IrPd₂Sn₄ (101̄1) [R3̄m], 10.8 Å thick film by rev-vdW-DF2 -> work function 4.3 eV
Sc2Mn2Ga2C [C2/m], (100) surface, 13.0 Å film by GAM (remark: doubtful: it includes the strain energy of another functional's geometry) -> E_surf 0.9 J/m2
Pt₅Al (101̄0) [P6̄2m], 16.6 Å thick film by HSE12 -> DOS near E_F (about ±0.2 eV) 0.508 states/eV per atom
CoNi₂Cu₃Al₆ [Cmmm], neutral antisite Ni on the Cu sublattice (next to 8 Al, 3 Cu and 3 Ni), 24-atom cell, chemical potentials of the pure elements by LDA (remark: doubtful: it includes the strain energy of another functional's geometry) -> defect formation energy -0.9 eV
CaMg₅ZnCu [Imm2] by HSEsol -> theoretical band gap E_g 0.0 eV
Ga8Sn [I4/mmm] by r2SCAN -> a 8.681 angstrom, unit-cell edge length c 4.562 angstrom, crystallographic density D_x 6.535 g cm⁻³, average nearest-neighbor distance 2.815 angstrom, shortest interatomic distance d_min 2.748 angstrom
molybdenum mononitride [Pm3̄m] by rev-vdW-DF2 -> DOS near E_F (about ±0.4 eV) 0.378 states/eV per atom
AgIn₈ [I4/mmm] by PET-MAD-S 1.6 (machine-learned potential) (remark: without LO-TO splitting) -> ω_max(Γ) 112 1/cm
Ti₇NbN₈ [R3̄m], Bi replacing Ti (site 1 of 4), doped with 3.57% bismuth by r2SCAN -> a 3.030 angstrom, unit-cell edge length c 59.51 angstrom, ⟨d⟩ from the doped site to its 6 NNs 2.294 angstrom, atomic volume change ΔΩ/Ω_0 2.313 %
NaGeSbO₅ [C2/c], Al replacing Ge, on 1 of 6 sublattice sites by r²SCAN+D3(BJ) -> substitutional energy -0.9 eV
Mg₃CdZn₂Se₆ [Cm], neutral vacant Mg site (site 3 of 3), 36-atom cell, chemical potentials of the pure elements by r²SCAN+rVV10 -> defect formation energy 5.4 eV
In₇AlP₂Sb₆ [Pm], Se replacing P (next to 4 In), on 1 of 4 sublattice sites by HSE06 (remark: doubtful: it includes the strain energy of another functional's geometry) -> substitutional energy -0.2 eV
Sc₃InO₆ [R3̄] by PBE0 -> theoretical largest eigenvalue gap in the neighborhood of the Fermi level 6.779 eV, theoretical electronic gap between occupied and empty levels 6.779 eV
Pd₃S₂ (101̄1) [R32], 4.4 Å thick film by optB88-vdW -> DOS near E_F (about ±0.2 eV) 0.523 states/eV per atom
K2Al2SeS3 [P1] by LDA (remark: doubtful: it includes the strain energy of another functional's geometry) -> energy relative to the composition-weighted average of KAlS₂ and KAlSe₂ in their C2/c forms 1.896 meV per atom
SrPd₂P₄ (100) [I4/mmm], 6.9 Å thick film by mBEEF -> DOS near E_F (about ±0.2 eV) 0.146 states/eV per atom
VPt3S4Se4 [Pm], sheet, 1 layer by HSE06+D3 -> energy of cleavage 0.3 J/m2
K₃Cu₃As₂ [R3̄m], neutral vacant K site (14-fold site), 32-atom cell, chemical potentials of the pure elements by r2SCAN -> defect formation energy 1.8 eV
beta-Ga2Se3 [Cc] by CAM-B3LYP -> theoretical largest eigenvalue gap in the neighborhood of the Fermi level 4.601 eV, theoretical electronic gap between occupied and empty levels 4.601 eV [measured: band gap 2.04 eV (β, 77 K, indirect, electroabsorption)]
NbSi₂C₃ (100) [Imm2], 9.4 Å thick film by HSEsol -> work function 4.2 eV
tin monosulfide (100) [I4/m], 11.1 Å thick film by WC (remark: doubtful: it includes the strain energy of another functional's geometry) -> E_surf 0.1 J/m2
PbCdSn₂Te₄ (010) [C2/m], 4.4 Å thick film by PBEsol -> E_surf 0.2 J/m2
La₂Pt₆Zn, (0001)-cut slab, ~12 Å thick, indexed on the ordered crystal's axes, outermost Pt replaced by Ni by vdW-DF-cx -> work function 4.2 eV
rutile molybdenum dioxide (110) [P4₂/mnm], 6.9 Å thick film by HSE06 -> work function 6.0 eV [measured: MoO2 (P21/c): work function 5.9 eV (photoemission spectroscopy)]